{"compound": "SnSSe", "space_group": "P6₃mc, hexagonal", "system": "2D sheet, 1L", "method": "LAK", "electron effective mass [m0]": 0.35}
{"compound": "Ba₂SiO₂S₂", "space_group": "P2₁/m, monoclinic", "method": "r²SCAN", "electron effective mass [m0]": 0.70}
{"compound": "Ga₄Au₂AgCuO₈", "space_group": "C2/m, monoclinic", "method": "GGA-PBEsol", "electron effective mass [m0]": 0.79}
{"compound": "Yb₂La₂Se₅S", "space_group": "Cm, monoclinic", "method": "GGA-PBEsol", "electron effective mass [m0]": 0.55}
{"compound": "Pb₂CdSnTe₄ (lead cadmium tin telluride)", "space_group": "R3m, rhombohedral", "method": "r²SCAN", "electron effective mass [m0]": 0.14}
{"compound": "Sn4PtS3Se7", "space_group": "Cm", "method": "r²SCAN", "remark": "doubtful: differences from other cells or methods may come from unequal k-meshes, smearings or other settings", "electron effective mass [m0]": 0.64}
{"compound": "Li₂RaSnSe₄ (lithium radium tin selenide)", "space_group": "I4̄2m, tetragonal", "method": "GGA-PBEsol", "electron effective mass [m0]": 0.45}
{"compound": "scandium pyrogermanate (Sc₂Ge₂O₇)", "space_group": "P2₁/c, monoclinic", "method": "r²SCAN", "electron effective mass [m0]": 0.62}
{"compound": "Bi₃Sb₃S₂Te₇", "space_group": "P1, triclinic", "system": "2D sheet, 2 monolayers", "method": "r2SCAN+D3(BJ)", "electron effective mass [m0]": 0.21}
{"compound": "BaCa4TeSe4", "space_group": "C2/m", "method": "AK13", "remark": "doubtful", "electron effective mass [m0]": 0.54}
{"compound": "KRhTe₂ (potassium rhodium telluride)", "space_group": "P3̄m1, trigonal", "method": "TM", "electron effective mass [m0]": 0.27}
{"compound": "CdGa₂SnO₆ (cadmium gallium tin oxide)", "space_group": "C2/c, monoclinic", "method": "GGA-PBEsol", "electron effective mass [m0]": 0.25}